First-principles data

We ran ωB97M-V without VV10//ωB97X-D3(BJ) on gaseous LaMe (name: methyllanthanum) and found that its dipole moment is 1.34 D.
We ran PBE0-D3(BJ) on gaseous [AlCl2(OEt)]2 and found that its dipole moment is 0.02 D, its HOMO energy is -8.90 eV, its calculated HOMO-LUMO gap is 8.34 eV, its zero-point energy is 397.5 kJ/mol, its standard entropy at 298 K is 561 J/(mol K) and its harmonic wavenumber of the strongest infrared band is 1087 cm-1.